DFT results

compound & symmetry & method & bulk modulus B0 [GPa] & experimental value \\
\hline
As1 Ni1 Sc1 & F-43m, cubic & r2SCAN+rVV10 & 131 & - \\
indium vanadate & Pnc2, orthorhombic & r²SCAN & 145 & InVO4 (CrVO4-type, Cmcm): bulk modulus = 69 GPa \\
Ga1 In2 Mn1 Ti4 & P4/mmm, tetragonal & r²SCAN & 103 & - \\
CrCoNiCuH4 & I-4m2 & r²SCAN & 163 & - \\
Fe1 Ge1 Mo1 & F-43m, cubic & r2SCAN+rVV10 & 224 & - \\
beryllium oxide & Fm-3m, cubic & r²SCAN & 261 & BeO (P63mc): bulk modulus = 224 GPa (room temperature or extrapolated to static limit) \\
MnFeRu2 & Ama2 & r²SCAN & 192 & - \\
indium monoselenide & P4_2/m, tetragonal & r2SCAN+rVV10 & 12 & InSe (γ, R3m): bulk modulus = 24 GPa (single crystal, single-crystal XRD) \\
Mn2 Na1 O4 Sc1 & R-3m, rhombohedral & r2SCAN+U & 111 & - \\
NaCaNb3W3O18 & P-3m1 & r²SCAN & 76 & - \\
C4 Fe1 Ti3 & Cmmm, orthorhombic & r²SCAN & 262 & - \\
Ag1 Sb1 Se1 Te1 & R3m, rhombohedral & r2SCAN+rVV10 & 62 & - \\
Ba2Fe2Zn2GeAs3 & Pm & r²SCAN & 56 & - \\
Fe1 O4 Ru1 & P2/c, monoclinic & r2SCAN+U & 209 & - \\
lithium tetrachloroaluminate & I-4, tetragonal & r²SCAN & 7 & - \\
C2 Mn1 Sc1 & P6_3/mmc, hexagonal & r²SCAN & 175 & - \\